When the reaction O-H* + Ru(dmpd)2 → O-Ru(dmpd)* + Hdmpd (Ru(dmpd)2 = bis(2,4-dimethylpentadienyl)ruthenium) at a full inhibitor layer of acetic acid (bound by AcOH + OH* → C2H3O2* + H2O; 3.4 per nm²) on OH-terminated amorphous SiO2 (4.1 OH nm⁻²) (1.45 nm² cell) is calculated with r2SCAN+rVV10 (remark: not checked against measurements; from a constrained structure, not a true saddle; one patch of a glass that a learned potential made; the slab has a lower form), the TS energy relative to separated reactants is 0.74 eV, the activation energy from the adsorbed state is 1.52 eV and the transition-state energy difference between the inhibited and uninhibited surfaces (inhibited − uninhibited, each at its best site) is 0.64 eV.